* amorphous Al2O3 with 7.2 OH per nm², bis(ethylbenzene)molybdenum adsorbed on a full inhibitor layer of (dimethylamino)trimethylsilane (bound by SiMe3(NMe2) + H* → SiC3H9* + C2H7N; 2.7 per nm²), 1.11 nm² cell: transition-state theory on HSE06-D3(BJ)//r2SCAN+rVV10 (remark: not checked against measurements; crowded by its periodic images; one patch of a glass that a learned potential made; the slab has a lower form; with estimated vibrations) Arrhenius activation energy of molecular desorption at 250 °C 0.80 eV, log10 of the rate coefficient for molecular desorption in s⁻¹ at 150 °C 8.8, log10 of the rate coefficient for molecular desorption in s⁻¹ at 250 °C 10.7, log10 of the rate coefficient for molecular desorption in s⁻¹ at 350 °C 11.9